DFT-PBEsol predicts that a (100) slab of WNbB [Cmcm] (8.1 Å thick layer) has a surface energy γ of 4.24 J/m^2.